DFT results

MgAg4Au4 in I4/mmm
functional: r²SCAN
average Bader volume of Mg: 5.8 Å3
average Bader volume of Ag: 17.4 Å3
average Bader volume of Au: 20.2 Å3

Mn4ZnC2As in P-6m2
functional: r²SCAN
n(As 4s) per atom summed over filled states: 1.6
occupied As 4s band center relative to the Fermi level: -12.22 eV
n(As 4p) per atom summed over filled states: 3.7
occupied As 4p band center relative to the Fermi level: -4.75 eV